Q: What does r2SCAN meta-GGA give for BaP4O11 (P21/c, monoclinic)?
A: The formation enthalpy is -2.46 eV per atom.

Task: estimate the r²SCAN+rVV10 shifted to the HSE06 gap result for C9H6FeO8 (P-1, triclinic).
Answer: RI at 589 nm (vibration direction 40° from b) 1.72, refractive index at 589 nm at 40° to the c axis 1.76 and RI at 589 nm (vibration direction 53° from b) 1.85

Q: What does r²SCAN+rVV10 give for MgGeF6·6H2O (P21/c, monoclinic)?
A: The effective mass of holes at 9° to the c-axis is 8.7 m_0, the effective mass of holes in the b direction is 41 m_0 and the hole eff. mass (9° from bc-plane normal) is 48 m_0.

Task: estimate the r2SCAN meta-GGA result for ZrTi2Pd4Sb4 (zirconium titanium palladium antimonide) (I-42m, tetragonal).
Answer: modulus of elasticity in shear 41.6 GPa, Young's modulus of elasticity 111 GPa, Poisson ratio 0.34, volumetric mass density 7.63 g cm⁻³, B 114 GPa and universal elastic anisotropy (AU) 0.37